Simulation summary

GW (G0W0 from PBE) predicts that OZn (F-43m, No. 216) has a theoretical smallest valence-to-conduction band gap at the same k-point of 1.741 eV. As measured, it has a band gap of 3.27 eV (zinc blende).